Computed values

Crystal; Space group; Case; Functional; Remark; Result; experiment
SnNiLuLi; F4̄3m, #216; (001) biaxial strain, ε = +2%; SevenNet-l3i5 (machine-learned potential); -; frequency of the lowest Γ-point optical mode (negative values denote imaginary frequencies) 108.7 cm⁻¹; -
Al₄InAs₄Sb; R3m, #160; -; HLE17; -; mh* (harmonic average over directions) 0.280 m_0; -
ZnAg₂GeTe₄; I4̄2m, #121; -; PET-MAD-S 1.6 (machine-learned potential); -; average volume per atom 30.7 Å^3/atom; -
BaSrIn2N2; Imma; -; DFT (r2SCAN); -; density of states within about 0.4 eV of the Fermi energy 0.194 states/eV per atom; -
Mg2Cd2Hg2Te5S; C2; -; DFT (PBEsol); -; "mh* (harmonic average over directions) 0.156 m_0; Hill-averaged shear modulus GH 13.75 GPa; Hill Young's modulus EH 37.19 GPa; maximum zone-centre vibrational frequency of the computational cell 310.1 cm⁻¹; E_mix (ref. MgCdHgS₃ and MgCdHgTe₃, both Imm2) -5.078 meV per atom; νH 0.352"; -
Hf2ZnGa5; Cmmm; -; PET-OMAD-S (machine-learned potential); -; average volume per atom 16.5 Å^3/atom; -
La₂P; Pnnm, #58; -; DFT (PBEsol); -; average volume per atom 31.4 Å^3/atom; -
Ga2AlAsSb2; P3m1; +1.5% uniaxial strain along [0001]; DFT (r2SCAN); -; ⟨ε⊥⟩ -0.285 %; -
NiAl (nickel monoaluminide); P2₁3, #198; -; HSEsol; -; computed E_gap 0.00 eV; NiAl (CsCl structure, Pm-3m): band gap 0 eV (metallic, no gap)
Zn₅MgSr; I4̄m2, #119; -; DFT (PBEsol); -; bulk resistivity at room temperature 18.7 μΩ-cm; -
Tl₂Ba₂O₅; Ima2, #46; +2.4% (001) biaxial strain, out-of-plane dimension fixed; PET-MAD-S 1.6 (machine-learned potential); without LO-TO splitting; highest Γ-point phonon frequency 573 cm⁻¹; -
Sn₃ZrS₇Se; P3m1, #156; -; r2SCAN+rVV10; -; frequency of the lowest Γ-point optical mode (negative values denote imaginary frequencies) 17.65 cm⁻¹; -
YB; P2₁/m, #11; -; hybrid DFT (HSE06); -; density of states within about 0.4 eV of the Fermi energy 0.505 states/eV per atom; -
LaBrI₂; Cmcm, #63; -; HSE06+D3; -; maximum first-shell bond length around iodine 3.418 angstrom; -
PbSi₄C₂Ge₃; Imm2, #44; -; DFT (r2SCAN); -; density of states within about 0.2 eV of the Fermi energy 0.129 states/eV per atom; -
CdZnO₂; P4/mmm, #123; +3.6% [001] uniaxial strain; DFT (PBEsol); -; frequency of the lowest Γ-point optical mode (negative values denote imaginary frequencies) -172.1 cm⁻¹; -
Sn₄Cu₂Ni; C2/m, #12; +2% [001] uniaxial strain; DFT (r2SCAN); without LO-TO splitting; highest Γ-point phonon frequency 225 cm⁻¹; -
Zn₂PdHf; F4̄3m, #216; -; WC; -; "density of states within about 0.2 eV of the Fermi energy 0.389 states/eV per atom; average electron speed at the Fermi level 4.888 10⁵ m/s"; -
Ag₃TeSe₃Br; R3m, #160; -; DFT (r2SCAN); -; CBM effective mass 0.21 m_0; -
AlTi₆Si; P6̄m2, #187; -; OFR2; doubtful: it includes the strain energy of another functional's geometry; formation energy per atom -0.37 eV per atom; -
TiSeTe; F4̄3m, #216; in the unit cell of HfSeTe; hybrid DFT (HSE06); -; computed E_gap 0.00 eV; -
Ge₆SiC; P3m1, #156; +1.5% (0001) biaxial strain, out-of-plane dimension fixed; HISS; -; computed E_gap 0.00 eV; -
SnAgZr₄C₂; P6̄m2, #187; -; DFT (PBEsol); -; "frequency of the lowest Γ-point optical mode (negative values denote imaginary frequencies) 54.28 cm⁻¹; ab-plane electron-phonon resistivity at 300 K 27.16 μΩ-cm; electronic MFP λe (T = 300 K) 4.708 nm"; -
CsCdTlCl6; P312; -; optB88-vdW; -; CBM effective mass 0.98 m_0; -